Mg$_{2}$Zn$_{3}$S$_{4}$Se (R3m), +1.5% biaxial strain in the (0001) plane | GGA-PBE | hole effective mass (harmonic mean over directions) 0.419 m0